Calculated properties

1. α-cristobalite SiO2(101) with 4.9 single silanols per nm², band of the Si-O stretch of OH bonded to Ga and Si (mixed with the motion of the slab's own bonds; one mode per cell) at the reacting site after the step O-H* + GaMe3 → O-GaMe2* + CH4, 1.6 nm² cell: GGA-PBEsol (remark: the product may have lower forms) mean bond distance of the stretching bonds 1.670 angstrom
2. C$_9$H$_7$NO(aq) ⇌ H⁺(aq) + C$_9$H$_6$NO⁻(aq), ligand, in any protonation state: 8-hydroxyquinolinate: r²SCAN-D4/SMD//B3LYP-D4 with 12 explicit outer waters (remark: the method's mean absolute error on like measurements is 2.0 log units) ionisation constant pKa at 25 °C 4.9